Computed values

formula, space group, functional, magnetization M [μB per atom]
Cu2ZrO4, Imma, r²SCAN, 0.29